{"formula": "InIr2La6", "sg": "C2/m", "xc": "DFT (r2SCAN)", "lanthanum 5d occupation number per atom": 2.2, "centroid of the occupied La 5d PDOS (E_F = 0) [eV]": -1.74, "lanthanum 4f occupation number per atom": 0.2, "centroid of the occupied La 4f PDOS (E_F = 0) [eV]": -1.61, "iridium 5d occupation number per atom": 7.9, "centroid of the occupied Ir 5d PDOS (E_F = 0) [eV]": -2.73}
{"formula": "CsH2RbSe2", "sg": "Pm", "xc": "r²SCAN+rVV10", "cesium 5p occupation number per atom": 6.0, "DOS-weighted average of E − E_VBM over occupied Cs 5p states [eV]": -7.57, "rubidium 4p occupation number per atom": 6.0, "DOS-weighted average of E − E_VBM over occupied Rb 4p states [eV]": -10.36, "hydrogen 1s occupation number per atom": 0.6, "DOS-weighted average of E − E_VBM over occupied H 1s states [eV]": -4.00}
{"formula": "LaRh6Si4", "sg": "P-6m2", "xc": "DFT (r2SCAN)", "lanthanum 5d occupation number per atom": 2.2, "centroid of the occupied La 5d PDOS (E_F = 0) [eV]": -3.14, "lanthanum 4f occupation number per atom": 0.2, "centroid of the occupied La 4f PDOS (E_F = 0) [eV]": -2.09, "rhodium 4d occupation number per atom": 8.4, "centroid of the occupied Rh 4d PDOS (E_F = 0) [eV]": -2.99}
{"formula": "CrNbTa4", "sg": "P4/mmm", "xc": "DFT (r2SCAN)", "tantalum 5d occupation number per atom": 4.0, "centroid of the occupied Ta 5d PDOS (E_F = 0) [eV]": -1.86, "niobium 4d occupation number per atom": 4.4, "centroid of the occupied Nb 4d PDOS (E_F = 0) [eV]": -1.74, "chromium 3d occupation number per atom": 5.2, "centroid of the occupied Cr 3d PDOS (E_F = 0) [eV]": -1.45}
{"formula": "Ca2GaNi4P3", "sg": "P-4m2", "xc": "DFT (r2SCAN)", "nickel 3d occupation number per atom": 8.9, "centroid of the occupied Ni 3d PDOS (E_F = 0) [eV]": -2.25, "gallium 4s occupation number per atom": 1.3, "centroid of the occupied Ga 4s PDOS (E_F = 0) [eV]": -6.92, "gallium 4p occupation number per atom": 2.5, "phosphorus 3p occupation number per atom": 4.1}
{"formula": "Co5FeHf6", "sg": "Immm", "xc": "DFT (r2SCAN)", "hafnium 5d occupation number per atom": 3.2, "centroid of the occupied Hf 5d PDOS (E_F = 0) [eV]": -2.54, "iron 3d occupation number per atom": 6.9, "centroid of the occupied Fe 3d PDOS (E_F = 0) [eV]": -1.66, "cobalt 3d occupation number per atom": 7.8, "centroid of the occupied Co 3d PDOS (E_F = 0) [eV]": -2.42}
{"formula": "PdS4U2", "sg": "Fdd2", "xc": "DFT (r2SCAN)", "palladium 4d occupation number per atom": 9.1, "DOS-weighted average of E − E_VBM over occupied Pd 4d states [eV]": -2.62, "uranium 6d occupation number per atom": 2.4, "uranium 5f occupation number per atom": 2.9, "DOS-weighted average of E − E_VBM over occupied U 5f states [eV]": -1.07, "sulfur 3p occupation number per atom": 4.4}
{"formula": "InMo3Se3", "sg": "P63/m", "xc": "DFT (r2SCAN)", "indium 5s occupation number per atom": 1.9, "centroid of the occupied In 5s PDOS (E_F = 0) [eV]": -4.22, "indium 5p occupation number per atom": 0.9, "molybdenum 4d occupation number per atom": 5.2, "centroid of the occupied Mo 4d PDOS (E_F = 0) [eV]": -3.16, "selenium 4p occupation number per atom": 4.5}
{"formula": "F6FeY", "sg": "R-3", "xc": "r²SCAN+U", "yttrium 4d occupation number per atom": 0.9, "DOS-weighted average of E − E_VBM over occupied Y 4d states [eV]": -2.28, "iron 3d occupation number per atom": 5.5, "DOS-weighted average of E − E_VBM over occupied Fe 3d states [eV]": -4.73, "fluorine 2p occupation number per atom": 5.6, "DOS-weighted average of E − E_VBM over occupied F 2p states [eV]": -1.74}
{"formula": "Cl6Cs2LiTl", "sg": "Fm-3m", "xc": "r²SCAN+rVV10", "cesium 5p occupation number per atom": 6.0, "DOS-weighted average of E − E_VBM over occupied Cs 5p states [eV]": -5.63, "thallium 6s occupation number per atom": 1.0, "DOS-weighted average of E − E_VBM over occupied Tl 6s states [eV]": -5.74, "thallium 6p occupation number per atom": 1.4, "chlorine 3p occupation number per atom": 5.6}
{"formula": "Ti3SiCN", "sg": "P-3m1", "xc": "DFT (r2SCAN)", "titanium 3d occupation number per atom": 2.8, "centroid of the occupied Ti 3d PDOS (E_F = 0) [eV]": -3.05, "silicon 3p occupation number per atom": 2.9, "centroid of the occupied Si 3p PDOS (E_F = 0) [eV]": -3.49, "carbon 2p occupation number per atom": 3.3, "centroid of the occupied C 2p PDOS (E_F = 0) [eV]": -3.45}
{"formula": "Ba9O24Si6Y2", "sg": "R-3", "xc": "DFT (r2SCAN)", "barium 5p occupation number per atom": 5.9, "DOS-weighted average of E − E_VBM over occupied Ba 5p states [eV]": -10.52, "yttrium 4d occupation number per atom": 1.3, "DOS-weighted average of E − E_VBM over occupied Y 4d states [eV]": -3.17, "silicon 3p occupation number per atom": 0.9, "DOS-weighted average of E − E_VBM over occupied Si 3p states [eV]": -3.36}
{"formula": "Hg2I6RbU", "sg": "R-3", "xc": "r²SCAN+U", "rubidium 4p occupation number per atom": 6.0, "DOS-weighted average of E − E_VBM over occupied Rb 4p states [eV]": -10.30, "mercury 5d occupation number per atom": 10, "DOS-weighted average of E − E_VBM over occupied Hg 5d states [eV]": -4.06, "uranium 6d occupation number per atom": 2.7, "uranium 5f occupation number per atom": 2.8}
{"formula": "AgK2O12Pu3", "sg": "R-3m", "xc": "r²SCAN+U", "plutonium 5f occupation number per atom": 4.8, "DOS-weighted average of E − E_VBM over occupied Pu 5f states [eV]": -2.03, "oxygen 2p occupation number per atom": 4.4, "DOS-weighted average of E − E_VBM over occupied O 2p states [eV]": -2.40}
{"formula": "CaH2K2Mg5O24Si8", "sg": "C2", "xc": "DFT (r2SCAN)", "potassium 3p occupation number per atom": 6.0, "DOS-weighted average of E − E_VBM over occupied K 3p states [eV]": -11.22, "hydrogen 1s occupation number per atom": 0.3, "DOS-weighted average of E − E_VBM over occupied H 1s states [eV]": -5.67, "silicon 3p occupation number per atom": 0.9, "DOS-weighted average of E − E_VBM over occupied Si 3p states [eV]": -4.76}
{"formula": "Ba3CrO9Ta2", "sg": "C2/m", "xc": "r²SCAN+U", "barium 5p occupation number per atom": 5.9, "DOS-weighted average of E − E_VBM over occupied Ba 5p states [eV]": -13.18, "chromium 3d occupation number per atom": 4.4, "DOS-weighted average of E − E_VBM over occupied Cr 3d states [eV]": -2.06, "tantalum 5d occupation number per atom": 2.4, "DOS-weighted average of E − E_VBM over occupied Ta 5d states [eV]": -6.05}
{"formula": "Al3Sc12Y", "sg": "P4/mmm", "xc": "DFT (r2SCAN)", "yttrium 4d occupation number per atom": 2.4, "centroid of the occupied Y 4d PDOS (E_F = 0) [eV]": -1.01, "scandium 3d occupation number per atom": 1.8, "centroid of the occupied Sc 3d PDOS (E_F = 0) [eV]": -1.01, "aluminum 3p occupation number per atom": 2.8, "centroid of the occupied Al 3p PDOS (E_F = 0) [eV]": -1.86}
{"formula": "C15H21NO3", "sg": "P21", "xc": "r²SCAN+rVV10", "nitrogen 2p occupation number per atom": 3.5, "DOS-weighted average of E − E_VBM over occupied N 2p states [eV]": -3.84}
{"formula": "GeIn2La", "sg": "P4mm", "xc": "DFT (r2SCAN)", "lanthanum 5d occupation number per atom": 2.2, "centroid of the occupied La 5d PDOS (E_F = 0) [eV]": -2.21, "lanthanum 4f occupation number per atom": 0.2, "centroid of the occupied La 4f PDOS (E_F = 0) [eV]": -1.45, "indium 5s occupation number per atom": 1.1, "centroid of the occupied In 5s PDOS (E_F = 0) [eV]": -5.22}
{"formula": "BiCoZr2", "sg": "P21/m", "xc": "DFT (r2SCAN)", "zirconium 4d occupation number per atom": 3.1, "centroid of the occupied Zr 4d PDOS (E_F = 0) [eV]": -1.98, "cobalt 3d occupation number per atom": 7.8, "centroid of the occupied Co 3d PDOS (E_F = 0) [eV]": -2.21, "bismuth 6s occupation number per atom": 1.6, "centroid of the occupied Bi 6s PDOS (E_F = 0) [eV]": -11.76}
{"formula": "C16H12ClNO2S", "sg": "Cc", "xc": "r²SCAN+rVV10", "carbon 2p occupation number per atom": 2.7, "DOS-weighted average of E − E_VBM over occupied C 2p states [eV]": -5.22, "hydrogen 1s occupation number per atom": 0.7, "DOS-weighted average of E − E_VBM over occupied H 1s states [eV]": -6.01, "oxygen 2p occupation number per atom": 4.6, "DOS-weighted average of E − E_VBM over occupied O 2p states [eV]": -3.84}
{"formula": "Ti3Sb2(PO4)6", "sg": "R3", "xc": "DFT (r2SCAN)", "phosphorus 3p occupation number per atom": 1.0, "DOS-weighted average of E − E_VBM over occupied P 3p states [eV]": -5.46, "oxygen 2p occupation number per atom": 5.0, "DOS-weighted average of E − E_VBM over occupied O 2p states [eV]": -3.30}
{"formula": "Cs2CdZnP2", "sg": "Ibam", "xc": "r²SCAN+rVV10", "cesium 5p occupation number per atom": 5.9, "DOS-weighted average of E − E_VBM over occupied Cs 5p states [eV]": -9.82, "cadmium 4d occupation number per atom": 10, "DOS-weighted average of E − E_VBM over occupied Cd 4d states [eV]": -8.74, "zinc 3d occupation number per atom": 10, "DOS-weighted average of E − E_VBM over occupied Zn 3d states [eV]": -6.82}
{"formula": "V4Co5", "sg": "I4/mmm", "xc": "DFT (r2SCAN)", "vanadium 3d occupation number per atom": 4.0, "centroid of the occupied V 3d PDOS (E_F = 0) [eV]": -2.23, "cobalt 3d occupation number per atom": 7.8, "centroid of the occupied Co 3d PDOS (E_F = 0) [eV]": -2.57}